Calculated properties

According to DD-r2SCAN + one-dimensional multiphonon theory with HSE06 coupling, Ga on Si's site next to a vacancy of Si in diamond cubic Si (Fd-3m) (net spin 0 μB at charge +1 and 1 μB at charge 0) (remark: the carrier changes its orbital on the way; such values missed their lab check badly, and real capture can be far faster) has a direct NMP hole capture cross section, 300 K, charge state 0 of 2.3e-14 cm².